First-principles data

compound	case	functional	remark	infrared intensity (per cell, field normal to the surface) [km/mol]
β-Si₃N₄(0001) (NH₂: 6.0 nm⁻², NH: 6.0 nm⁻²)	band of the rock of NH2 bonded to Hf and Si (mixed with the twist of NH2 bonded to Hf and Si; one mode per cell) at the reacting site before the step N-HfCl3* + N2H4 → N-HfCl2(NHNH2)* + HCl (earlier: HfCl4 binds at N-H and loses Cl as HCl), lateral cell size 1.5 nm²	rev-vdW-DF2	not checked against measurements; less sure, as it couples to atoms that were held	1.0
α-cristobalite SiO2(101) with 4.9 single silanols per nm²	band of the bend of OH bonded to Si (the higher in wavenumber of 2 such; one mode per cell) at the reacting site after the step O-H* + Hf(MeCp)2Me(OMe) → O-Hf(MeCp)Me(OMe)* + MeCpH, 1.6 nm² cell	r²SCAN+rVV10	not checked against measurements; the product may have lower forms	2.3
Ru(0001), with a quarter layer of O in hcp hollows (2×2)	band of the C-H stretch of CH bonded to two C and Pt (4 modes per cell) at the reacting site after the step Pt(MeCp)Me3 → C9H15Pt* + H* (Pt(MeCp)Me3 dissociates at a C-H bond of the ring's methyl), 1.0 nm² cell	r²SCAN+rVV10	not checked against measurements; the product may have lower forms	0.2
otherwise H-passivated (110) surface of Si	band of the scissor of SiH2 bonded to two Si (one mode per cell) at the reacting site before the step Si2H5* → SiH* + SiH4(g) (at two bonded surface atoms (Si-Si2H5 and Si-H)), lateral cell size 1.3 nm²	r²SCAN+rVV10	not checked against measurements	6.0